Calculated properties

r²SCAN+rVV10 gives PuIBrCl (space group Imm2) an electron effective mass of 6.20 m₀.
r²SCAN predicts that Er2Cu2In (space group P4/mbm, #127) has a stiffness coefficient c11 of 128 GPa, a stiffness coefficient c12 of 60.7 GPa, a stiffness coefficient c13 of 63.4 GPa, a stiffness coefficient c33 of 109 GPa, a stiffness coefficient c44 of 48.2 GPa and a stiffness coefficient c66 of 35.6 GPa.
r²SCAN+rVV10 gives YAgSnCl6 (space group P-31c, #163) an electric field gradient Vzz at Cl of 6.83 ×10²¹ V/m², a (Vxx − Vyy)/Vzz at the Cl site of 0.94, a magnitude of the Cl quadrupole coupling constant of 13.5 MHz and a highest nuclear quadrupole resonance frequency of chlorine of 7.66 MHz.
r²SCAN gives TiWB3 (space group Cmcm, #63) an absorptive part of the interband relative permittivity at 3 eV of 16 and an absorptive part of the interband relative permittivity at 5 eV of 11.
r²SCAN predicts that Ti2MnRh9 (space group P4/mmm, #123) has a net magnetization of 0.00 Bohr magnetons per atom.
r²SCAN gives CoNi2CuAl4 (space group R-3m, #166) an average QTAIM atomic volume of Co of 18.3 Å³, an average QTAIM atomic volume of Ni of 18.3 Å³, an average QTAIM atomic volume of Cu of 16.8 Å³ and an average QTAIM atomic volume of Al of 6.0 Å³.
r²SCAN gives Rh3Se4 (space group P-1, #2) an incompressibility of 108 GPa.
r²SCAN+rVV10 predicts that Sr3NbAs3O (space group Pnma, #62) has a stiffness coefficient c44 of 13.3 GPa, a stiffness coefficient c55 of 19.9 GPa and a stiffness coefficient c66 of 19.0 GPa.
r²SCAN + spin-orbit coupling predicts that RbBi3O4Br2 (space group Amm2, #38) has a spin splitting ΔEVB of 20 meV, a spin-splitting energy ΔE (CB) of 210 meV and a spin-splitting coefficient αCB of 1.4 eV Å.
r²SCAN predicts that SrCu4Ag (space group F-43m) has an unscreened free-carrier plasma energy ħω_p of 4.59 eV, a position of the lowest plasmon resonance of 9.40 eV, a LSPR quality factor −ε′/ε″ (λ = 633 nm) of 0.54, a solar-weighted absorptance of an optically thick sample of 34 %, a luminous transmittance T_lum for a 10 nm thin film of 33 % and a mean interband ε″ (800–2500 nm) of 36.
r²SCAN predicts that CrFe2AlC (space group P4/mmm, #123) has an absorptive part of the interband relative permittivity at 3 eV of 12 and an absorptive part of the interband relative permittivity at 5 eV of 11.
r²SCAN predicts that RbC2O2 (space group C2/m) has a stiffness coefficient c11 of 28.9 GPa, a stiffness coefficient c12 of 10.4 GPa, a stiffness coefficient c13 of 19.1 GPa, a stiffness coefficient c22 of 61.3 GPa, a stiffness coefficient c23 of 26.3 GPa and a stiffness coefficient c33 of 31.8 GPa.
r²SCAN+rVV10 predicts that Tl2Cr2SnSe6 (space group C2/m) has a barycentre of the filled part of the Sn 5s band referenced to the valence band edge Ev of -8.02 eV, a tin 5p occupation number per atom of 2.0, a selenium 4p occupation number per atom of 4.6 and a barycentre of the filled part of the Se 4p band referenced to the valence band edge Ev of -2.84 eV.
r²SCAN shifted to the HSE06 gap predicts that Na2PdH2F8 (space group C2/m) has a refractive index at 589 nm nearly normal to the bc plane of 1.59, a refractive index along the b axis at 589 nm of 1.59 and an index of refraction at 589 nm for light polarized 6° from the c-axis of 1.61.
r²SCAN gives LaCu4Al (space group Cmmm, #65) an electric field gradient Vzz at La of 5.41 ×10²¹ V/m², a (Vxx − Vyy)/Vzz at the La site of 0.42, a magnitude of the La quadrupole coupling constant of 26.9 MHz, a highest nuclear quadrupole resonance frequency of lanthanum of 5.67 MHz, an electric field gradient Vzz at Al of -0.54 ×10²¹ V/m² and a (Vxx − Vyy)/Vzz at the Al site of 0.22.
r²SCAN predicts that MoNi2B4 (space group Immm, #71) has a L* of 74, a CIELAB a* of 1, a b* of -3 and a C* value in CIELAB color space of 3.
r²SCAN+rVV10 gives Ba2HfS4 (space group Pnma, #62) an a-axis electron effective mass of 0.55 m₀, an electron effective mass along c of 0.57 m₀ and an electron effective mass me* along the b direction of 0.61 m₀.
r²SCAN gives Zr3Al5 (space group I4/mmm) a zirconium 4d occupation number per atom of 3.3, a band center ε_4d − EF of occupied Zr states of -2.03 eV, an aluminum 3p occupation number per atom of 2.1 and a band center ε_3p − EF of occupied Al states of -3.30 eV.
r²SCAN predicts that ReTc (space group P-6m2, #187) has a formation energy from the elements of 0.00 eV per atom.
r²SCAN+rVV10 gives ScPu2Cl6 (space group C2/m, #12) a formation energy from the elements of -2.23 eV per atom.
r²SCAN+rVV10 predicts that Cs2NaCl3 (space group Cmcm, #63) has a cesium 5p occupation number per atom of 6.0, a barycentre of the filled part of the Cs 5p band referenced to the valence band edge Ev of -6.08 eV, a chlorine 3p occupation number per atom of 5.8 and a barycentre of the filled part of the Cl 3p band referenced to the valence band edge Ev of -0.58 eV.
r²SCAN predicts that SrCa2Zn2 (space group Cmmm, #65) (remark: metallic, and in good metals electrons carry most of the heat) has a PBEsol Wiedemann-Franz electronic thermal conductivity κel at 300 K of 31 W m⁻¹ K⁻¹, a B/G of 1.84, a longitudinal speed of sound of 3.75 km/s, a transverse elastic wave velocity vt of 2.11 km/s, an average acoustic velocity of 2.34 km/s, a Debye temp. of 220 K and a theoretical minimum κL of 0.44 W m⁻¹ K⁻¹.
r²SCAN gives Nb2Ru3Ga (space group P4/mmm) a B of 235 GPa.
r²SCAN gives Ag2AuZn4 (space group Cmmm) a minimum Zn–Zn interatomic distance of 2.59 Å, a distance between the nearest silver and zinc atoms of 2.65 Å and a distance between the nearest gold and zinc atoms of 2.66 Å.